* CaF2-type NiSi2, Mg at the Ni position (Mg(Ni)), 1 in 16: SOGGA11 (remark: doubtful) electronic DOS in a window of about ±0.4 eV centered on the Fermi energy 0.353 states/eV per atom
* PrNi4Cd (F-43m): BEEF-vdW electronic DOS in a window of about ±0.4 eV centered on the Fermi energy 2.096 states/eV per atom, maximum local spin moment 0.227 μ_B
* AgPS (Pnma), Se at the S position (Se(S)), 1 in 8: DFT-PBEsol electronic DOS in a window of about ±0.4 eV centered on the Fermi energy 0.081 states/eV per atom
* MgZr6Sn (P-6m2): SCAN+rVV10 electronic DOS in a window of about ±0.4 eV centered on the Fermi energy 0.859 states/eV per atom
* Co2NiCuAl4 (Amm2), neutral missing Al atom (v(Al)) (site 2 of 2), 32-atom cell: DFT-PBEsol electronic DOS in a window of about ±0.4 eV centered on the Fermi energy 0.572 states/eV per atom
* Chevrel-phase SrMo6S8, Br at the S position (Br(S)) (3-fold site), 1 in 16: AM05 electronic DOS in a window of about ±0.4 eV centered on the Fermi energy 0.469 states/eV per atom
* Ag3In7Sn2 (P3m1): DFT-PBEsol electronic DOS in a window of about ±0.4 eV centered on the Fermi energy 0.392 states/eV per atom
* Y6Ga2Al (P-62m), neutral missing Y atom (v(Y)) (12-fold site), 27-atom cell: DFT-PBEsol electronic DOS in a window of about ±0.4 eV centered on the Fermi energy 1.226 states/eV per atom
* Ni2Cu3Al3 (P-62m): DFT (LDA) electronic DOS in a window of about ±0.4 eV centered on the Fermi energy 0.295 states/eV per atom
* MoMn2Al (Fm-3m), neutral Mn on the Mo site (Mn(Mo)), 32-atom cell: DFT (r2SCAN) (remark: doubtful) electronic DOS in a window of about ±0.4 eV centered on the Fermi energy 0.506 states/eV per atom, maximum local spin moment 3.527 μ_B
* Pt4PdAu (P4/mmm), neutral Pt on the Au site (Pt(Au)), 24-atom cell: rSCAN electronic DOS in a window of about ±0.4 eV centered on the Fermi energy 1.332 states/eV per atom
* Ca5Pt2 (P-1), Y substituting for Ca (10-fold site), 1 in 20: vdW-DF3-opt2 electronic DOS in a window of about ±0.4 eV centered on the Fermi energy 0.595 states/eV per atom
* Co4N (Pm-3m), P at the N position (P(N)), 1 in 8: DFT-PBEsol electronic DOS in a window of about ±0.4 eV centered on the Fermi energy 1.155 states/eV per atom, spin polarization near the Fermi level -68.84 %, M_tot per cell 46.53 μ_B, maximum local spin moment 1.960 μ_B
* ThSi2-type YSi2 (I41/amd), Nb substituting for Si, 1 in 20: hybrid DFT (HSE06) electronic DOS in a window of about ±0.4 eV centered on the Fermi energy 0.380 states/eV per atom
* Ti6Ga2P (P-62m), Al substituting for Ga, 1 in 6: optB86b-vdW electronic DOS in a window of about ±0.4 eV centered on the Fermi energy 1.007 states/eV per atom
* BaOs4Sb12 skutterudite: DFT-PBEsol electronic DOS in a window of about ±0.4 eV centered on the Fermi energy 0.723 states/eV per atom
* TiTaNb2N4 (P4mm), neutral Nb on the Ti site (Nb(Ti)), 32-atom cell: r²SCAN+SOC electronic DOS in a window of about ±0.4 eV centered on the Fermi energy 0.419 states/eV per atom
* YNiCu (Pmma), neutral missing Y atom (v(Y)), 24-atom cell: DFT-PBEsol electronic DOS in a window of about ±0.4 eV centered on the Fermi energy 0.695 states/eV per atom
* Ti2Al5 (P-1), neutral N interstitial (N(i)), 28-atom cell: DFT-PBEsol electronic DOS in a window of about ±0.4 eV centered on the Fermi energy 0.584 states/eV per atom
* Ge8SiC (Imm2): r²SCAN+D3(BJ)-ATM electronic DOS in a window of about ±0.4 eV centered on the Fermi energy 0.068 states/eV per atom
* SrMg2Au (Cmcm), La at the Sr position (La(Sr)), 1 in 8: DFT-PBEsol electronic DOS in a window of about ±0.4 eV centered on the Fermi energy 0.552 states/eV per atom
* Zr3IrCoNiAl3 (P3), neutral Ir on the Zr site (Ir(Zr)), 27-atom cell: hybrid DFT (HSE06) electronic DOS in a window of about ±0.4 eV centered on the Fermi energy 0.416 states/eV per atom
* Hf4RhAu (P4/mmm), neutral Hf-on-Rh antisite, 24-atom cell: hybrid DFT (HSE06) electronic DOS in a window of about ±0.4 eV centered on the Fermi energy 0.628 states/eV per atom
* Zr2Si (I4/mcm), Na at the Si position (Na(Si)), 12.5% Na: hybrid DFT (HSE06) electronic DOS in a window of about ±0.4 eV centered on the Fermi energy 0.424 states/eV per atom
* IrRhNiAl3 (P3m1), Zn at the Al position (Zn(Al)) (next to 3 Ir, 2 Ni and 3 Rh), 1 in 18: DFT-PBEsol electronic DOS in a window of about ±0.4 eV centered on the Fermi energy 0.488 states/eV per atom
* Hf4SnC2As (P-6m2), neutral missing As atom (v(As)), 32-atom cell: DFT (r2SCAN) (remark: doubtful: the average over energy may be far from the value at the Fermi level itself, and can even change the other way) electronic DOS in a window of about ±0.4 eV centered on the Fermi energy 0.292 states/eV per atom
* Au7AgIn6Sn2 (Pmm2): optB88-vdW electronic DOS in a window of about ±0.4 eV centered on the Fermi energy 0.333 states/eV per atom
* TiTa2Si4Ge2 (P1): v2-sregTM electronic DOS in a window of about ±0.4 eV centered on the Fermi energy 0.276 states/eV per atom
* A15 Mo3Sn (Pm-3n): hybrid DFT (HSE06) electronic DOS in a window of about ±0.4 eV centered on the Fermi energy 0.454 states/eV per atom
* Mg2MoPd9 (P4/mmm), In at the Mg position (In(Mg)), 1 in 8: r²SCAN+SOC electronic DOS in a window of about ±0.4 eV centered on the Fermi energy 0.696 states/eV per atom
* In4N3P (P3m1), neutral missing N atom (v(N)) (site 3 of 3), 32-atom cell: DFT-PBEsol electronic DOS in a window of about ±0.4 eV centered on the Fermi energy 0.152 states/eV per atom
* HfTa4Nb2C7 (C2/m), neutral C vacancy (next to 2 Hf, 1 Nb and 3 Ta), 28-atom cell: DFT (r2SCAN) electronic DOS in a window of about ±0.4 eV centered on the Fermi energy 0.319 states/eV per atom